Computed values

We ran MACE-MPA-0 (machine-learned potential) on Sc3C2 (R-3m) (remark: without LO-TO splitting) and found that its highest phonon wavenumber at q = 0 (without LO–TO splitting) is 538 cm-1.
We ran DFT-HSE06 on zinc-blende CdSe (F-43m) and found that its calculated electronic band gap is 1.57 eV. Experimentally, it has a band gap of 1.7 eV (sphalerite, 300 K, direct).